[MS-B86bl] wurtzite BAs: computed band gap = 1.35 eV [lab value: BAs (cubic, F-43m): band gap 1.81 eV]
[MACE-MPA-0 (machine-learned potential)] SrCuRuGe2 [I-4m2]: bulk modulus = 65 GPa
[r²SCAN] orthorhombic B5N4As [Imm2] (remark: doubtful: two programs disagree under PBEsol): lattice constant a = 2.728 Å, lattice constant b = 13.81 Å
[r²SCAN] RbMgAsCl6 [P312]: volume = 30.0 Å³ per atom